Simulation summary

SiGe(11-20) surface (P3m1), film thickness: 7.9 Å, termination: H; PBE; distance between the film's outermost nuclei other than H: 5.905 Å; shortest distance between two atoms other than H: 2.352 Å
diamond cubic silicon(001) surface (Fd-3m), film thickness: 9.5 Å, termination: H; PBEsol; distance between the film's outermost nuclei other than H: 8.087 Å; shortest distance between two atoms other than H: 2.338 Å